crystal  symmetry  case  method  remark  result
OH-terminated m-HfO2(-111) (terminal OH: 2.3 nm⁻², bridging OH: 2.3 nm⁻²)  -  surface O atom (bonded to 2 Hf, and to Ge of the adsorbate; 0.7 Å below the adsorbate-free surface's top heavy atom) beside reacted GeCl4 (split into Cl3Ge (on Hf and O) and Cl (on Hf)), coverage 0.76 × 10¹⁴ cm⁻²  r²SCAN on r²SCAN+rVV10 geometries  other products may be lower  ground-state q_Bader(O) -1.27 e; atoms-in-molecules (AIM) charge on O with the core vacancy present and its charge counted -0.78 e
monoclinic ZrO2  -  Cl-vacancy pair (ClO–VZr), -1 charge state, on the oxygen site with 3 zirconium neighbors between 2.05 and 2.16 Å  r2SCAN meta-GGA  -  Bader charge of one O atom 4.0 Å from the defect center -1.36 e; Bader charge of one O atom 4.9 Å from the defect center -1.29 e
hydroxylated hexagonal La2O3(0001), with 10.0 OH per nm²  -  surface O atom (bonded to H and 3 La, and to Al of the adsorbate; 0.1 Å above the adsorbate-free surface's top heavy atom) beside the adsorbed product of the step O-H* + O-AlMeCl* → (O)2AlCl* + CH4 (earlier: AlMe2Cl monomer binds at O-H and loses Me as CH4), coverage 0.83 per nm²  r²SCAN on r²SCAN+rVV10 geometries  one of several forms of this termination; the surface is metastable, as it has a lower form; the product may have lower forms; a little less sure, as it converged slowly  atoms-in-molecules (AIM) charge on O with the core vacancy present and its charge counted -0.88 e
alpha-Al2O3  R-3c  Ca on Al's site next to Si on Al's site, charge -2  r2SCAN meta-GGA  -  Bader charge of one O atom 3.2 Å from the defect center -1.64 e; mean Bader charge on 2 O atoms at 3.4 Å from the defect centre -1.67 e; Bader charge of one Al atom 3.5 Å from the defect center 2.52 e; Bader charge of one O atom 3.7 Å from the defect center -1.62 e; Bader charge of one O atom 4.0 Å from the defect center -1.64 e